First-principles data

[r2SCAN ΔSCF on HSE06 geometries] GaN with Si3N4 films on its polar faces, N atom (bonded to 2 Si at 1.61 to 1.64 Å with an angle of 142°; 2.7 Å from the defect's centre; 3.5 Å into the amorphous Si3N4 from the interface at the Ga face (0001) of GaN) at an N vacancy (charge 0; spin moment 1 μB; 5.1 Å into the amorphous Si3N4 from the interface at the Ga face (0001) of GaN) in a stack (remark: atoms' shifts narrowly missed their lab check; one small model of the interface; the mean of any spin-split line; includes a wider rearrangement of the stack; atoms move off their sites): change in the same atom's N 1s binding energy on introducing the defect = -2.03 eV
[ωB97M-V/SMD//B3LYP-D4 with no outer waters] aqueous [In(C2H4NO2)(H2O)4]²⁺, octahedral, singlet, ligand bound by 1 amine N and 1 carboxyl O; ligand, in any protonation state: glycinate: IAO charge on In = 1.69 e, intrinsic atomic orbital charge on the glycinate ligand = -0.45 e, average IAO charge per water ligand = 0.19 e, maximum hydrogen IAO charge = 0.449 e
[HSE06 at r2SCAN's lattice] bixbyite indium oxide, O vacancy defect complexed with a C-for-O substitution, charge 0, C1 symmetry, local vibrational mode: the only one found about its light atoms (remark: its lab check passed, but had no case like this; the defect has a further local mode, which wasn't calculated): harmonic frequency ω = 751 cm^-1
[rev-vdW-DF2 on r2SCAN+rVV10 geometries] amorphous SiBCN containing 8 atomic percent hydrogen (modeled as Si28B24N54C8H10), one CO2 molecule, at one cell's lowest site, centred 3.12 Å from the nearest atom of the undisturbed glass, closest contact O to H 2.53 Å (remark: not checked against measurements; the glass is a bond-switching model; for the intact gas, which may also react with the glass): E_sol (vs. free gas, < 0 if bound) = -0.54 eV